First-principles data

Q: What does r2SCAN+rVV10 give for Y$_2$TcRuI (P6$_3$mc, hexagonal)?
A: The calculated density is 6.62 g/cm^3, the cohesive energy E$_c$ is 5.30 eV atom⁻¹ and the total DOS at the Fermi energy is 0.518 per eV per atom.

Task: estimate the r2SCAN+rVV10 result for LiB$_2$CN (Pbcm, orthorhombic).
Answer: calculated density 2.13 g/cm^3, energy above the convex hull of competing phases 51 meV atom⁻¹ and cohesive energy E$_c$ 6.13 eV atom⁻¹

Task: estimate the r2SCAN+rVV10 result for KNaTl2Cl6 (R3).
Answer: calculated density 4.11 g/cm^3, energy above the convex hull of competing phases 14 meV atom⁻¹ and cohesive energy E$_c$ 2.99 eV atom⁻¹

Task: estimate the r²SCAN result for NaLiO$_2$ (P6$_3$/mmc, hexagonal).
Answer: calculated density 2.56 g/cm^3, energy above the convex hull of competing phases -28 meV atom⁻¹ and cohesive energy E$_c$ 3.48 eV atom⁻¹

Task: estimate the GGA-PBEsol result for NaHg (I4/mmm).
Answer: calculated density 7.50 g/cm^3 and total DOS at the Fermi energy 0.43 per eV per atom

Task: estimate the r²SCAN result for Li$_7$Ge$_2$ (Cmmm, orthorhombic).
Answer: calculated density 2.38 g/cm^3, energy above the convex hull of competing phases 19 meV atom⁻¹, cohesive energy E$_c$ 2.43 eV atom⁻¹ and total DOS at the Fermi energy 0.11 per eV per atom
As measured, it has a density of 2.25 g/cm³.

Q: What does r2SCAN+rVV10 give for LaI2Br (Cmcm)?
A: The calculated density is 5.28 g/cm^3, the energy above the convex hull of competing phases is 7 meV atom⁻¹ and the cohesive energy E$_c$ is 4.07 eV atom⁻¹.

Task: estimate the r²SCAN result for CaMg2Sb2 (P-3m1).
Answer: calculated density 3.87 g/cm^3 and cohesive energy E$_c$ 3.01 eV atom⁻¹
As measured, it has a density of 3.95 g/cm³ (Al2CaSi2 type, direct density measurement).

Task: estimate the GGA-PBEsol result for Ti5WCuGe (Pmm2).
Answer: calculated density 7.71 g/cm^3 and total DOS at the Fermi energy 1.07 per eV per atom

Task: estimate the r2SCAN+rVV10 result for CaHg$_2$Pt$_3$O$_6$ (P$\bar{3}$m1, trigonal).
Answer: calculated density 10.66 g/cm^3, energy above the convex hull of competing phases 19 meV atom⁻¹, cohesive energy E$_c$ 4.32 eV atom⁻¹ and total DOS at the Fermi energy 0.02 per eV per atom

Q: What does r²SCAN give for YCoC (P4$_2$/mmc, tetragonal)?
A: The calculated density is 5.79 g/cm^3.

Task: estimate the r2SCAN+rVV10 result for Pd2Se2S (Cmc21).
Answer: calculated density 5.19 g/cm^3, energy above the convex hull of competing phases 143 meV atom⁻¹, cohesive energy E$_c$ 3.71 eV atom⁻¹ and total DOS at the Fermi energy 0.05 per eV per atom

Q: What does r2SCAN+rVV10 give for caesium tungstate (Cs$_2$WO$_4$) (Pnma, orthorhombic)?
A: The calculated density is 5.40 g/cm^3, the energy above the convex hull of competing phases is -115 meV atom⁻¹ and the cohesive energy E$_c$ is 5.45 eV atom⁻¹.

Task: estimate the r²SCAN result for Sr$_7$ClF$_{13}$ (P3, trigonal).
Answer: calculated density 4.48 g/cm^3, energy above the convex hull of competing phases 40 meV atom⁻¹ and cohesive energy E$_c$ 5.31 eV atom⁻¹

Task: estimate the r²SCAN result for CsSbO$_2$ (C2/c, monoclinic).
Answer: calculated density 4.94 g/cm^3, energy above the convex hull of competing phases -37 meV atom⁻¹ and cohesive energy E$_c$ 3.86 eV atom⁻¹

Q: What does r²SCAN give for Li$_2$Mg$_2$HgCd$_5$ (P4/mmm, tetragonal)?
A: The calculated density is 7.00 g/cm^3, the cohesive energy E$_c$ is 1.42 eV atom⁻¹ and the total DOS at the Fermi energy is 0.256 per eV per atom.

Q: What does r²SCAN give for RbVTeO6 (P41)?
A: The calculated density is 4.75 g/cm^3, the energy above the convex hull of competing phases is 21 meV atom⁻¹ and the cohesive energy E$_c$ is 4.61 eV atom⁻¹.

Q: What does optB86b-vdW give for Ba(IO3)2 (Cm)?
A: The calculated density is 4.73 g/cm^3.
Experiment gives Ba(IO3)2 (C2/c) a density of 5.23 g/cm³ (293 K).

Q: What does r²SCAN give for LaRu$_2$Al$_2$B (P4/mmm, tetragonal)?
A: The calculated density is 6.68 g/cm^3, the energy above the convex hull of competing phases is -29 meV atom⁻¹, the cohesive energy E$_c$ is 5.67 eV atom⁻¹ and the total DOS at the Fermi energy is 0.32 per eV per atom.

Q: What does r2SCAN+rVV10 give for TlBaI$_3$ (Pnma, orthorhombic)?
A: The calculated density is 5.59 g/cm^3, the energy above the convex hull of competing phases is 16 meV atom⁻¹ and the cohesive energy E$_c$ is 3.32 eV atom⁻¹.

Q: What does r2SCAN+rVV10 give for LiCdSb (F$\bar{4}$3m, cubic)?
A: The calculated density is 5.45 g/cm^3, the energy above the convex hull of competing phases is -52 meV atom⁻¹ and the cohesive energy E$_c$ is 2.37 eV atom⁻¹.

Q: What does r²SCAN give for PtAu$_3$Si (Cm, monoclinic)?
A: The calculated density is 15.23 g/cm^3, the energy above the convex hull of competing phases is 192 meV atom⁻¹, the cohesive energy E$_c$ is 4.21 eV atom⁻¹ and the total DOS at the Fermi energy is 0.366 per eV per atom.

Q: What does r²SCAN give for CsLiHfS$_3$ (Cmcm, orthorhombic)?
A: The calculated density is 4.72 g/cm^3, the energy above the convex hull of competing phases is 14 meV atom⁻¹ and the cohesive energy E$_c$ is 4.65 eV atom⁻¹.

Q: What does r²SCAN give for LaPd$_2$P$_2$ (I4/mmm, tetragonal)?
A: The calculated density is 7.79 g/cm^3, the energy above the convex hull of competing phases is 17 meV atom⁻¹, the cohesive energy E$_c$ is 4.87 eV atom⁻¹ and the total DOS at the Fermi energy is 0.29 per eV per atom.

Task: estimate the r²SCAN result for Ti$_2$TcPt (Fm$\bar{3}$m, cubic).
Answer: calculated density 10.73 g/cm^3, energy above the convex hull of competing phases 49 meV atom⁻¹, cohesive energy E$_c$ 6.14 eV atom⁻¹ and total DOS at the Fermi energy 0.82 per eV per atom

Task: estimate the r²SCAN result for SrPd3Zn2 (P-3m1).
Answer: calculated density 7.89 g/cm^3, energy above the convex hull of competing phases 109 meV atom⁻¹, cohesive energy E$_c$ 3.41 eV atom⁻¹ and total DOS at the Fermi energy 0.36 per eV per atom

Q: What does r²SCAN give for YRh$_4$B (P6/mmm, hexagonal)?
A: The calculated density is 9.43 g/cm^3, the energy above the convex hull of competing phases is 119 meV atom⁻¹, the cohesive energy E$_c$ is 5.92 eV atom⁻¹ and the total DOS at the Fermi energy is 0.85 per eV per atom.

Task: estimate the r2SCAN+rVV10 result for LiSr$_2$CuH$_6$ (I4/mmm, tetragonal) (no spin).
Answer: calculated density 3.93 g/cm^3 and cohesive energy E$_c$ 2.87 eV atom⁻¹

Q: What does r²SCAN give for Li$_2$Mg$_2$S$_3$ (R$\bar{3}$m, rhombohedral)?
A: The calculated density is 2.29 g/cm^3, the energy above the convex hull of competing phases is 21 meV atom⁻¹ and the cohesive energy E$_c$ is 3.79 eV atom⁻¹.

Q: What does r²SCAN give for K$_5$Na (P6$_3$/mmc, hexagonal)?
A: The calculated density is 0.84 g/cm^3, the energy above the convex hull of competing phases is 34 meV atom⁻¹, the cohesive energy E$_c$ is 0.85 eV atom⁻¹ and the total DOS at the Fermi energy is 0.79 per eV per atom.

Task: estimate the r2SCAN+rVV10 result for Li$_2$InBr$_3$ (Cmcm, orthorhombic).
Answer: calculated density 4.18 g/cm^3 and cohesive energy E$_c$ 3.08 eV atom⁻¹

Q: What does r2SCAN+rVV10 give for Cs$_3$Na$_3$As$_2$ (R$\bar{3}$m, rhombohedral)?
A: The calculated density is 3.24 g/cm^3, the energy above the convex hull of competing phases is 39 meV atom⁻¹ and the cohesive energy E$_c$ is 1.95 eV atom⁻¹.